DFT results

HSE06-D3//r²SCAN+rVV10 predicts that (3-dimethylaminopropyl)dimethylindium adsorbed on amorphous InGaZnO4 with 6.9 OH per nm² (0.86 intact molecules per nm²) (remark: not checked against measurements; partly dissociated, with a bond stretched by over 18%; one small patch, and a learned potential made the glass; the surface is metastable, as it has a lower form; a bond of the surface opens) has an adsorption energy E_ads (negative = exothermic) of -1.37 eV.
rev-vdW-DF2//r²SCAN+rVV10 gives the reaction O-H* + Ru(EtCp)(NC4H4) → O-Ru(NC4H4)* + EtCpH (Ru(EtCp)(NC4H4) = (ethylcyclopentadienyl)(pyrrolyl)ruthenium) on methylated amorphous SiO2 as a model for SiOCH, with 2.8 Si–CH3 nm⁻² and 1.4 OH nm⁻² (surface cell area 1.45 nm²) (remark: not checked against measurements; one patch of a glass that a learned potential made; the slab may have a lower form) an energy change of reaction from isolated reactants to adsorbed products of 0.38 eV, a reaction energy from the separated reactants to the separated products of 2.20 eV and a byproduct desorption energy, E_des of 1.82 eV.